Simulation summary

rev-vdW-DF2 run on CH2CC on the Al/Cu-terminated (101) facet of the θ phase of CuAl2 finished: closest C(ads)–Al(surf) contact = 2.00 Å, closest C(ads)–Cu(surf) contact = 2.21 Å, longest C-C bond length in the adsorbate = 1.45 Å, longest C-H bond length in the adsorbate = 1.10 Å
rev-vdW-DF2 run on CH3CH(CH3)NCHCH3 adspecies on the Al termination of Ni2Al3(10-11) finished: closest C(ads)–Al(surf) contact = 2.10 Å, closest N(ads)–Al(surf) contact = 1.99 Å, intramolecular C–C bond length of the adsorbed species = 1.53 Å, longest C-N bond length in the adsorbate = 1.51 Å
rev-vdW-DF2 run on CH3 adsorbed on Al-terminated Al3Ti(110) precovered with 3.6 N(CH3)2 per nm², 1.4 nm² cell finished: closest C(ads)–Al(surf) contact = 2.04 Å, adsorbate C–H bond length = 1.10 Å
rev-vdW-DF2 run on C2H2 adsorbed on the ZrAl3(110) surface, D0₂₃ structure, Al-terminated finished: closest C(ads)–Al(surf) contact = 2.06 Å, closest C(ads)–Zr(surf) contact = 2.41 Å, adsorbate C–H bond length = 1.10 Å, intramolecular C–C bond length of the adsorbed species = 1.50 Å
rev-vdW-DF2 run on CH3C(CH3)CH3 adspecies on the Al termination of NiAl(100) finished: closest C(ads)–Al(surf) contact = 2.07 Å, intramolecular C–C bond length of the adsorbed species = 1.53 Å
rev-vdW-DF2 run on C2 adsorbate on the RhAl(110) slab with mixed Al–Rh termination and a pre-existing Al adlayer of 15.8 atoms/nm², A = 1.01 nm² (remark: the surface itself rearranges) finished: closest C(ads)–Al(surf) contact = 1.99 Å, intramolecular C–C bond length of the adsorbed species = 1.29 Å